Calculated properties

crystal & symmetry & case & functional & minimum direct G0W0 band gap (r2SCAN starting point) [eV] & G₀W₀/r²SCAN gap difference Eg(direct) − Eg(fundamental) [eV] & experiment \\
\hline
HgBe3Te4 & C2 & start: r²SCAN & G0W0@r2SCAN & 2.89 & 0.06 & - \\
K2Ge2TaNbO10 & Pna21 & start: r²SCAN & G0W0@r2SCAN & 6.10 & 0.00 & - \\
scheelite-type O4ReTl & - & start: r²SCAN & G0W0@r2SCAN & 5.13 & 0.06 & - \\
PbSc2O4 & Pnma & start: r²SCAN & G0W0@r2SCAN & 4.47 & 0.46 & - \\
hexagonal CsI3Mg & P63/mmc, No. 194 & - & G0W0@r2SCAN & 5.57 & 0.17 & band gap = 4.8 eV (CsNiCl3 type, approximate value) \\
cubic Ni3Sb4Zr3 & I-43d, No. 220 & start: r²SCAN & G0W0@r2SCAN & 0.98 & 0.18 & - \\
trigonal BaBi2Mg2 & P-3m1, No. 164 & start: r²SCAN & G0W0@r2SCAN & 1.36 & 0.00 & - \\
hexagonal BaNaP & P-62m, No. 189 & - & G0W0@r2SCAN & 1.81 & 0.00 & - \\